LiBeH3 (C2) by r²SCAN -> ⁷Li NQR frequency 0.012 MHz, lithium-7 quadrupolar coupling 0.023 MHz
trigonal Li2BeC (P3m1, no. 156) by r²SCAN -> ⁷Li NQR frequency 0.271 MHz, lithium-7 quadrupolar coupling 0.543 MHz
NaLi5N2 (P6/mmm) by r²SCAN -> ⁷Li NQR frequency 0.340 MHz, lithium-7 quadrupolar coupling 0.679 MHz
rhombohedral Li7N2H (R-3m, no. 166) by r²SCAN -> ⁷Li NQR frequency 0.347 MHz, lithium-7 quadrupolar coupling 0.694 MHz